DFT results

monoclinic Cd4HgS2Se3 (#8), neutral Se monovacancy (V_Se) (next to 3 Cd and 1 Hg), supercell of 30 atoms; r2SCAN; mean outward relaxation of the nearest neighbours around the defect: -0.249 Å; greatest distance moved by any host atom: 1.620 Å